Q: What does RPBE ΔSCF on r²SCAN+rVV10 geometries give for a surface Ta atom (bonded to H and 10 Ta, and to C and Al of the adsorbate; level with the adsorbate-free surface's top heavy atom) beside reacted AlMe2(OiPr) (split into C5H12AlO (on Ta) and H (on Ta)) on adsorbate-free Ta(110) (adsorbate coverage of 0.81 per nm²) (remark: its lab check passed, but had no case like this; other products may be lower)?
A: The EB(Ta 4f7/2) (EF = 0, calibrated to one experimental line) is 21.86 eV and the Ta 4f7/2 binding energy shift relative to the substrate peak is 0.30 eV.

Task: estimate the RPBE ΔSCF on r²SCAN+rVV10 geometries result for a Ta atom (bonded to H and 5 Cl) of intact adsorbed TaCl5 on TiN(111) with a complete O monolayer at the would-be N positions and 1/3 ML of H bound to O (adsorbate coverage of 1.08 per nm²) (remark: its lab check passed, but had no case like this; an idealized termination; its calibration, in a metal, may not carry over; a bond of the surface opens; less sure for a transition metal in a compound).
Answer: EB(Ta 4f7/2) (EF = 0, calibrated to one experimental line) 25.01 eV